Formula	Symmetry	Functional	Result
Li3Ba2NbN4	C2/c	GW (G0W0 from r2SCAN)	theoretical lowest direct bandgap 3.75 eV; quasiparticle weight at the valence band maximum 0.75; quasiparticle renormalization factor Z at the CBM 0.80; bandgap calculated with spin–orbit coupling (SOC) 3.64 eV; theoretical smallest same-k valence-to-conduction gap with SOC 3.74 eV
Fr2TlFeF6	Fm-3m	DFT-HSE06	theoretical lowest direct bandgap 4.10 eV; bandgap calculated with spin–orbit coupling (SOC) 4.07 eV